B2GP-PLYP-D3(BJ)//ωB97X-D3(BJ) predicts that the gas-phase ion-pair formation e⁻ + SiF3(acac) → SiF2(acac)⁺ + F⁻ + e⁻ (acac: acetylacetonato) (remark: not checked against measurements) has a thermodynamic energy threshold E_thr at 0 K of 7.89 eV.
DFT (PBEsol) predicts that perovskite-type SrHfO3 co-doped on the Hf sublattice with 1 Y and 1 Ta per 8 formula units (space group P-1, lowest-energy configuration sampled, fully relaxed at zero pressure) (remark: not checked against measurements) has a lowest zone-center optical phonon frequency of the 40-atom cell without LO-TO splitting of 61 1/cm and a frequency of the hardest optical Γ mode in the 40-atom cell with no LO-TO correction of 806 1/cm.